Computed values

SevenNet-0 (machine-learned potential) predicts that MoPt2Ni2 (C2/m) (remark: doubtful: it relaxed to a cell whose proportions differ from the given one's by over 8%) has a G_VRH of 48.93 GPa, a modulus of elasticity (Hill average) of 137.2 GPa, a Poisson's ratio from the Hill-averaged bulk and shear moduli of 0.402, a polycrystalline longitudinal sound velocity of 4.493 km/s, a transverse sound velocity vt of the polycrystalline aggregate of 1.822 km/s and a ΘD (elastic) of 257.4 K.